Compound & Symmetry & System & Functional & Remark & Result & experiment \\
\hline
HfO6Sn2 & P4_2/mnm, #136 & - & DFT (r2SCAN) & - & elastic shear modulus 101 GPa; Young's modulus E 262 GPa & - \\
Ag2MgGeSe4 & I-42m & temperature: 300 & DFT (r2SCAN) & - & maximum directional lattice thermal conductivity at 300 K from the Boltzmann transport equation with r2SCAN 0.84 W/(m·K); κL (avg., isotopically pure, 300 K, r2SCAN-BTE) 0.76 W/(m·K); τ_4ph⁻¹/τ_tot⁻¹ for heat-carrying modes (r2SCAN-BTE, T = 300 K) 29.1 %; phonon MFP at 50% of cumulative κL at 300 K from the Boltzmann transport equation with r2SCAN 5.4 nm; κ_lat along the a axis at 300 K from the phonon Boltzmann equation in r2SCAN 0.84 W/(m·K); component of the lattice thermal conductivity tensor along b at 300 K (DFT-r2SCAN, BTE) 0.84 W/(m·K) & - \\
CuCo2AuO4 & P-6m2 & temperature: 300, mass of: Au, mass: 107.9 & Boltzmann equation in r²SCAN+U, with Au's mass set to 107.9 & - & fraction of κL due to wave-like tunneling at 300 K from the r2SCAN+U Boltzmann transport equation with one element's atomic mass altered 0.18 %; ratio of four-phonon to total scattering for heat-transporting modes at T = 300 K in an r2SCAN+U BTE calculation with the mass of one atomic species altered 7.3 %; phonon mean free path at 50% cumulative lattice thermal conductivity at 300 K (BTE, r2SCAN+U, one element's mass changed) 84.4 nm; κL along a at 300 K (r2SCAN+U BTE, one element's mass changed) 88.00 W/(m·K); b-axis lattice thermal conductivity κl at T = 300 K from Boltzmann transport theory in r2SCAN+U, with one element assigned a different mass 88.00 W/(m·K); κL along c at 300 K (r2SCAN+U BTE, modified mass for one element) 53.63 W/(m·K) & - \\
NaSbSnZn & P2_1, #4 & - & DFT (r2SCAN) & - & mean atomic volume 27 A^3/atom & - \\
Ni2GeSi & P21/m & - & G0W0@r²SCAN & - & hot-electron lifetime at 2 eV (G0W0) 10.1 fs; G0W0 electron inelastic mean free path at 2 eV 7.7 nm; G0W0 electron inelastic mean free path at 5 eV 1.9 nm; hot-hole lifetime at 2 eV (G0W0) 10.8 fs; G0W0 hole inelastic mean free path at 2 eV 1.3 nm & - \\
As36Pd5Ru7 & P-3, #147 & - & DFT (r2SCAN) & - & E_f -0.3 eV per atom & - \\
CsSe3YZn & Cmcm, #63 & - & hybrid DFT (HSE06) & - & theoretical min. direct gap 3.13 eV & optical gap 2.41 eV (orthorhombic, (010) face) \\
Zr4MoGe3 & P-31m & (11-22) surface & DFT (r2SCAN) & - & surface energy σ 1.9 J/m^2 & - \\
Pt2Se4Th & C2/m, #12 & - & r²SCAN+rVV10 & - & K0 79 GPa & - \\
AlLaO6Te & P312, #149 & - & hybrid DFT (HSE06) & - & theoretical E_gap 5.5 eV & - \\
O4TaTi(0 1 0) surface & Pmc2_1, #26 & - & DFT (PBEsol) & - & surface energy σ 0.5 J/m^2 & - \\
C4Nb3 & Pm-3m, #221 & - & DFT (r2SCAN) & - & mass per unit volume 6.31 g/cc; formation energy with respect to competing phases 661 meV atom⁻¹; E_coh 7.00 eV per atom; DOS at the Fermi level 0.55 per eV per atom & - \\
Ba3Ir2O9 & R-3c & (11-20) surface & DFT (r2SCAN) & - & surface energy σ 0.6 J/m^2 & - \\
Ca3N4O3W2 & Cmc2_1, #36 & - & rev-vdW-DF2 & - & net magnetization 0.0 μ_B/atom & - \\
BrCl5Cs2Sn & I4mm, #107 & temperature: 300 & Boltzmann equation in r²SCAN & - & average κL (r2SCAN, 300 K) 0.43 W/(m·K); minimum over directions of the lattice thermal conductivity κl at 300 K from r2SCAN Boltzmann transport 0.40 W/(m·K); lattice thermal conductivity anisotropy ratio κ_max/κ_min at 300 K (BTE, r2SCAN) 1.09; mean relative phonon linewidth at 300 K (BTE, r2SCAN) 6.94 %; fraction of the phonon thermal conductivity carried by interband tunneling at 300 K (r2SCAN BTE) 21.04 % & - \\
CoK3O4 & P2_13, #198 & spin-paired calculation & r²SCAN+U & - & theoretical E_gap 1.6 eV & - \\
CaO6PtSn2 & Cmmm, #65 & temperature: 300 & Boltzmann equation in r²SCAN & without scattering by electrons & direction-averaged lattice contribution to the thermal conductivity at 300 K from Boltzmann transport theory at the r2SCAN level 18.88 W/(m·K); minimum over directions of the lattice thermal conductivity κl at 300 K from r2SCAN Boltzmann transport 15.87 W/(m·K); lattice thermal conductivity anisotropy ratio κ_max/κ_min at 300 K (BTE, r2SCAN) 1.29 & - \\
Ag4Mn3O8 & P4_12_12, #92 & temperature: 300 & Boltzmann equation in r²SCAN+U & without scattering by spins & average lattice thermal conductivity at 300 K (r2SCAN+U) 0.88 W/(m·K); lowest directional κL at 300 K (r2SCAN+U, phonon BTE) 0.84 W/(m·K); κL,max/κL,min at 300 K from the r²SCAN+U phonon BTE 1.07 & - \\
C3SiTi4 MAX phase & - & - & linear response in PBEsol & - & λ 0.38 & - \\
AlPt2SbTi2(1 0 2) surface & I-42d, #122 & - & DFT (PBEsol) & - & surface energy σ 1.9 J/m^2 & - \\
Fe2O9Sr3Te & P-3m1, #164 & - & r²SCAN+U & - & mean atomic volume 12 A^3/atom & - \\
NNb4O3 & Pm-3m, #221 & - & DFT (r2SCAN) & - & highest magnetic moment on any atom 0.91 Bohr magnetons; saturation magnetization 0.01 T; absolute spin polarisation at the Fermi level 25 %; min(E_non-FM) − EFM 102 meV per magnetic atom & - \\
3R-molybdenum(IV) sulfide & - & - & r²SCAN+D4 & - & E_f -1.0 eV per atom & MoS2 (P63/mmc): formation enthalpy -276.1 kJ/mol (single crystal, 298 K) \\
AlGaLa2O6 & R-3, #148 & temperature: 300, mass of: Ga, mass: 27.0 & Boltzmann equation in r²SCAN, with Ga's mass set to 27 & - & orientation-averaged phonon thermal conductivity at 300 K from the Boltzmann transport equation using r²SCAN and a modified mass for one element 5.35 W/(m·K); lattice thermal conductivity along the most conductive direction at 300 K (BTE, r2SCAN, atomic mass of one element changed) 6.37 W/(m·K); r2SCAN BTE phonon thermal conductivity κph in the direction of poorest heat conduction at 300 K, with one element assigned a different mass 4.84 W/(m·K); ratio of κph along the most conductive direction to that along the least conductive at 300 K with one element assigned a different mass (Boltzmann transport, r²SCAN meta-GGA) 1.32; orientationally averaged lattice thermal conductivity κl at 300 K with monoisotopic elements and mass substitution on one species (Peierls–Boltzmann equation, r2SCAN) 5.36 W/(m·K); mean relative phonon linewidth at 300 K (BTE, r2SCAN, one element's mass changed) 2.74 % & - \\